{"compound": "the gas-phase ligand exchange In(C2H5)F2 + Zn(C2H5)2 → In(C2H5)2F + Zn(C2H5)F", "method": "ωB97M-V//ωB97X-D3(BJ)", "remark": "not checked against measurements", "ΔH_r(T = 298 K) [kJ mol⁻¹]": -33.8, "ΔG_r at 1 bar and 100 °C [kJ mol⁻¹]": -32.0, "ΔG_r at 1 bar and 200 °C [kJ mol⁻¹]": -31.6, "ΔG_r at 1 bar and 300 °C [kJ mol⁻¹]": -31.2, "ΔG_r at 1 bar and 400 °C [kJ mol⁻¹]": -30.9}
{"compound": "the gas-phase ligand exchange ScBr3 + SiCl4 → ScBr2Cl + SiBrCl3", "method": "CCSD(T)//ωB97X-D3(BJ)", "remark": "not checked against measurements", "ΔH_r(T = 298 K) [kJ mol⁻¹]": 8.7}
{"compound": "the gas-phase oxidative addition Ru(CH3)Cp(CO) + GeH4 → RuH(GeH3)(CH3)Cp(CO)", "method": "PW6B95-D3(BJ)//ωB97X-D3(BJ)", "remark": "the same calculation in ωB97M-V missed its lab check on transition metals' reaction enthalpies", "ΔH_r(T = 298 K) [kJ mol⁻¹]": -136.9}
{"compound": "H + Ta(CH3)3Cl2 → H2 + Ta(CH2)(CH3)2Cl2 (abstraction, gas phase)", "method": "ωB97M-V//ωB97X-D3(BJ)", "remark": "this method missed its lab check on transition metals' reaction enthalpies", "ΔH_r(T = 298 K) [kJ mol⁻¹]": -24.3, "ΔG_r at 1 bar and 100 °C [kJ mol⁻¹]": -36.6, "ΔG_r at 1 bar and 200 °C [kJ mol⁻¹]": -40.2, "ΔG_r at 1 bar and 300 °C [kJ mol⁻¹]": -43.9, "ΔG_r at 1 bar and 400 °C [kJ mol⁻¹]": -47.6}
{"compound": "the gas-phase ligand exchange RuF5 + Al(CH3)2Cl → RuClF4 + Al(CH3)2F", "method": "r2SCAN-D4//ωB97X-D3(BJ)", "remark": "not checked against measurements", "ΔH_r(T = 298 K) [kJ mol⁻¹]": -80.4}
{"compound": "reaction Al(N(CH3)2)3(g) + Si2H6(g) → Al(N(CH3)2)2(SiH3)(g) + SiH3N(CH3)2(g)", "method": "PBE0-D3(BJ)//ωB97X-D3(BJ)", "remark": "not checked against measurements", "ΔH_r(T = 298 K) [kJ mol⁻¹]": 24.6}
{"compound": "gas-phase ligand exchange SnCl2 + Si(CH3)3(N(CH3)2) → Sn(N(CH3)2)Cl + SiCl(CH3)3", "method": "r2SCAN-D4//ωB97X-D3(BJ)", "remark": "not checked against measurements", "ΔH_r(T = 298 K) [kJ mol⁻¹]": 9.9}
{"compound": "the gas-phase protolysis NiCl2 + HBr → NiBrCl + HCl", "method": "PW6B95-D3(BJ)//ωB97X-D3(BJ)", "remark": "the same calculation in ωB97M-V missed its lab check on transition metals' reaction enthalpies", "ΔH_r(T = 298 K) [kJ mol⁻¹]": -14.3}
{"compound": "gas-phase protolysis TiCp(OH)2Cl + H2O → TiCp(OH)3 + HCl", "method": "CCSD(T)//ωB97X-D3(BJ)", "remark": "the same calculation in ωB97M-V missed its lab check on transition metals' reaction enthalpies", "ΔH_r(T = 298 K) [kJ mol⁻¹]": 42.9}
{"compound": "homogeneous gas-phase conversion of MoF5 to Mo(N(CH3)2)F4 by ligand exchange with Al(N(CH3)2)3 releasing Al(N(CH3)2)2F", "method": "r2SCAN-D4//ωB97X-D3(BJ)", "remark": "not checked against measurements", "ΔH_r(T = 298 K) [kJ mol⁻¹]": -153.3}
{"compound": "insertion Al(CH3)2Cl(g) + SiHCl(g) → Al(SiHClCH3)(CH3)Cl(g)", "method": "PBE0-D3(BJ)//ωB97X-D3(BJ)", "ΔH_r(T = 298 K) [kJ mol⁻¹]": -205.7}
{"compound": "the gas-phase reaction Hf(N(CH3)2)4 + Si(NH2)4 → Hf(N(CH3)2)3(NH2) + Si(NH2)3(N(CH3)2)", "system": "second reactant: a molecular model of an amino group; surface modeled: silicon nitride", "method": "PBE0-D3(BJ)//ωB97X-D3(BJ)", "remark": "not checked against measurements", "ΔH_r(T = 298 K) [kJ mol⁻¹]": 7.9}